First-principles data

crystal; case; functional; height of O above the clean surface's top atoms [Å]; distance from O to the nearest Rh [Å]; distance from O to the nearest other O of the layer [Å]; Bader charge of O [e]
activated complex for oxygen diffusion into the (111) face of rhodium; the most weakly bound atom of an adsorbed layer of 5.3 O atoms/nm² (3 per cell), with the others left on the surface, between its most stable site up to 2.15 Å deep and that 2.15 to 4.3 Å deep; rev-vdW-DF2; -1.88; 1.84; 3.15; -0.81